DFT (LDA) predicts that Zr_Ti in Heusler AlCo2Ti (Fm-3m, cubic) (site fraction 1/8) has a density of states within about 0.4 eV of the Fermi energy of 0.737 states/eV per atom, a DOS spin polarization near EF of 14.83 %, a net μ_spin per cell of 5.196 Bohr magnetons and a maximum site-projected spin moment of 0.358 Bohr magnetons.

r²SCAN+SOC predicts that V_Ir^{0} in IrMoRuW (Pmmm, orthorhombic) (32-atom simulation cell) has a density of states within about 0.4 eV of the Fermi energy of 0.745 states/eV per atom.

DFT-PBEsol gives Co4Cu9Ru (P-6m2, hexagonal) a density of states within about 0.4 eV of the Fermi energy of 0.842 states/eV per atom, a DOS spin polarization near EF of -45.88 % and a maximum site-projected spin moment of 1.582 Bohr magnetons.

DFT-PBEsol gives Zr_Ti in Ba3O9ScTi2 (P-3m1, trigonal) (site fraction 1/4) a density of states within about 0.4 eV of the Fermi energy of 0.565 states/eV per atom, a DOS spin polarization near EF of -12.69 %, a net μ_spin per cell of 0.985 Bohr magnetons and a maximum site-projected spin moment of 0.106 Bohr magnetons.

BEEF-vdW gives a neutral Ge-on-In antisite (5-fold site) in In3GeO6 (Cmc21) (40-atom cell) a density of states within about 0.4 eV of the Fermi energy of 0.087 states/eV per atom.

r²SCAN+SOC gives Sn_Sc^{0} (14-fold site) in Rh2RuSc4Sn (R-3m, rhombohedral) (32-atom simulation cell) a density of states within about 0.4 eV of the Fermi energy of 0.455 states/eV per atom.

DFT-HSE06 gives V_Sc^{0} (site 3 of 3) in AsSc5Te5 (C2/m, monoclinic) (33-atom simulation cell) a density of states within about 0.4 eV of the Fermi energy of 0.258 states/eV per atom.

DFT-PBEsol gives Al13Ba7 (P-3m1, trigonal) a density of states within about 0.4 eV of the Fermi energy of 0.484 states/eV per atom.

r²SCAN+rVV10 gives Bi2Ge3Te6 (P1, triclinic) a density of states within about 0.4 eV of the Fermi energy of 0.260 states/eV per atom.

vdW-DF-C09 gives LaAuAs (P3m1) a density of states within about 0.4 eV of the Fermi energy of 0.553 states/eV per atom.

r²SCAN+rVV10 predicts that Y_Mo^{0} in C3MoY3 (Cmcm, orthorhombic) (28-atom simulation cell) has a density of states within about 0.4 eV of the Fermi energy of 0.347 states/eV per atom.

MN15-L predicts that O_i^{0} in AgBaInMg2 (I4mm, tetragonal) (45-atom simulation cell) has a density of states within about 0.4 eV of the Fermi energy of 0.687 states/eV per atom.

DFT-PBEsol gives Au_Sn^{0} (next to 4 Au and 8 Pd) in Au6Pd7Sn3 (P4/mmm, tetragonal) (32-atom simulation cell) a density of states within about 0.4 eV of the Fermi energy of 0.326 states/eV per atom.

DFT-HSE06 gives V_Cu^{0} (next to 9 Cu and 3 Si) in Cu5Si (P-62m, hexagonal) (36-atom simulation cell) a density of states within about 0.4 eV of the Fermi energy of 0.258 states/eV per atom.

DFT-r2SCAN gives Ti2MnFePt2Al2 (P-4m2) a density of states within about 0.4 eV of the Fermi energy of 0.261 states/eV per atom, a DOS spin polarization near EF of 31.20 % and a maximum site-projected spin moment of 1.678 Bohr magnetons.

AM05 predicts that V_Zr^{0} (next to 1 C and 2 O) in COZr4 (Pnc2, orthorhombic) (24-atom simulation cell) has a density of states within about 0.4 eV of the Fermi energy of 0.746 states/eV per atom.